Simulation summary

When the magnesium–nitrogen complex (Mg_Ga–N_As) in cubic gallium arsenide (charge -1, C3v symmetry, local vibrational mode: the 3rd highest of 3) is calculated with PBEsol at r2SCAN's lattice, the harmonic vibrational frequency (64-site supercell, single k-point) is 307 cm-1.
We ran RPBE at r2SCAN's lattice on the calcium–nitrogen complex (Ca_Y–N_O) in cubic yttrium oxide (charge +1, C1 symmetry, local vibrational mode: the only one, mainly a stretch of O-N) (remark: its lab check passed, but had no case like this) and found that its harmonic vibrational wavenumber is 968 cm-1.
When the band of the umbrella of CH3 bonded to C (mixed with the C-C stretch of CH2 bonded to C and Ru; 4 modes per cell) at the reacting site after the step O-H* + Ru(EtCp)(dmpd) → O-Ru(dmpd)* + EtCpH (dmpd = 2,4-dimethylpentadienyl) on α-cristobalite SiO2(101) with 4.9 single silanols per nm² (1.6 nm² cell) is calculated with DFT (PBEsol) (remark: such values missed their lab check in r2SCAN+rVV10; the product may have lower forms), the intensity-weighted mean harmonic frequency is 1343 cm-1.
When the band of the antisymmetric Cu-O stretch of O bonded to three Cu (2 modes per cell) at the reacting site after the step MoO2Cl2 → MoOCl2* + O* on uncovered (111) face of copper (0.9 nm² cell) is calculated with r2SCAN+rVV10 (remark: such values missed their lab check in r2SCAN+rVV10; the product may have lower forms), the intensity-weighted mean harmonic frequency is 440 cm-1.